With PBE0-D3(BJ), we obtain for the gas-phase reaction SiHMe3 → SiHMe2 + Me an interatomic distance from silicon to the carbon atom of the leaving ligand in the reactant of 1.873 Å, a summed Wiberg-Mayer bond order to the departing ligand of 0.91, an inverse compliance constant of the breaking bond of 285 N/m, a QTAIM charge of the leaving ligand in the reactant of -0.70 e and a D_e (frozen fragment geometries) of 422 kJ/mol.
Calculations on the gas-phase reaction SiMeCl3 → SiCl3 + Me with PBE0-D3(BJ) yield an interatomic distance from silicon to the carbon atom of the leaving ligand in the reactant of 1.840 Å, a summed Wiberg-Mayer bond order to the departing ligand of 0.88, an inverse compliance constant of the breaking bond of 314 N/m, a QTAIM charge of the leaving ligand in the reactant of -0.64 e and a D_e (frozen fragment geometries) of 426 kJ/mol.
With PBE0-D3(BJ), we obtain for the gas-phase reaction SiEtCl3 → SiCl3 + Et an interatomic distance from silicon to the carbon atom of the leaving ligand in the reactant of 1.848 Å, a summed Wiberg-Mayer bond order to the departing ligand of 0.86, an inverse compliance constant of the breaking bond of 300 N/m, a QTAIM charge of the leaving ligand in the reactant of -0.62 e and a D_e (frozen fragment geometries) of 408 kJ/mol.
Calculations on the gas-phase reaction Si(iPr)4 → Si(iPr)3 + iPr with PBE0-D3(BJ) yield an interatomic distance from silicon to the carbon atom of the leaving ligand in the reactant of 1.904 Å, a summed Wiberg-Mayer bond order to the departing ligand of 0.86, an inverse compliance constant of the breaking bond of 251 N/m, a QTAIM charge of the leaving ligand in the reactant of -0.69 e and a D_e (frozen fragment geometries) of 385 kJ/mol.